Calculated properties

Q: What does HSE06 on r²SCAN geometries give for an In atom (neighbours O at 2.07, 2.12, 2.18 and 2.34 Å; nearest metal Ga at 3.28 Å; 2.12 Å from the defect) with the most spin in its sphere at an O vacancy with one H 2.6 Å away (charge 0; as H on metal; the missing O was bonded to 4 In; the metals nearest to the vacant site are In at 2.1 Å, In at 2.2 Å, In at 2.6 Å, In at 2.7 Å and Ga at 3.6 Å) in amorphous InGaZnO4 of low density (5.53 g/cm³) (remark: a learned potential made the glass; this form is never the stable one in HSE06)?
A: The s-orbital spin population in the atom's PAW sphere is 0.104 electrons, the p-orbital spin population in the atom's PAW sphere is 0.084 electrons and the d component of the site-projected spin magnetisation (PAW sphere) is 0.009 electrons.